DFT results

ordered BaScAs$_{0.5}$P$_{0.5}$ (Imma) by HSE06 hybrid DFT → formation energy per atom -1.07 eV atom⁻¹